harmonic transition-state theory on optB88-vdW//rev-vdW-DF2 gives the surface reaction CH$_2$CH(CH)O* + O* ⟶ CHCH(CH)O* + OH* on the Rh(100) slab (remark: the same calculation in rev-vdW-DF2 missed its lab check on barriers) a lg(k$_f$/s⁻¹) at 200 °C, site-normalised, unit coverages of 1.4, a lg(k$_f$/s⁻¹) at 300 °C, site-normalised, unit coverages of 3.4, a lg(k$_f$/s⁻¹) at 400 °C, site-normalised, unit coverages of 4.8 and a log10 k$_b$ (s⁻¹ per site, unit coverages) at 300 °C of 4.5.